First-principles data

| Formula | Symmetry | Functional | Remark | Mixing energy relative to BaPbHf₂O₆ and BaPbZr₂O₆ in the Fm-3m structure [meV/atom] |
|---|---|---|---|---|
| Ba₂Pb₂Hf₃ZrO₁₂ | No. 115 | r²SCAN | doubtful: the cell and its end members may not have kept one structure | 0.021 |
| Ba₂Pb₂HfZr₃O₁₂ | No. 115 | LDA | doubtful: it includes the strain energy of another functional's geometry | 0.035 |